{"formula": "monoclinic ordered Sn₀.₅Ge₀.₅As", "sg": "Cm", "xc": "optB88-vdW", "mixing enthalpy with respect to C2/m GeAs and C2/m SnAs [meV/atom]": 14.69}
{"formula": "monoclinic SnGe₂As₃", "sg": "Cm", "xc": "optB88-vdW", "mixing enthalpy with respect to C2/m GeAs and C2/m SnAs [meV/atom]": 14.15}